Simulation summary

When an O atom (bonded to 2 In and 1 Ga; 3.48 Å from the defect) at interstitial H (charge -1; as a hydroxyl; nearest metals Zn at 2.3 Å, Zn at 2.4 Å, Ga at 3.0 Å, In at 3.0 Å and Zn at 3.0 Å) in a-InGaZnO<sub>4</sub> (low density, 5.53 g/cc) is calculated with DFT-r2SCAN (remark: such values missed their lab check; a learned potential made the glass; metals trap two of the electrons, and in HSE06 such forms are almost never as stable as charge +1; includes a lasting rearrangement of the glass), the ¹⁷O quadrupolar coupling constant C_Q is 5.25 MHz and the electric field gradient asymmetry parameter is 0.36.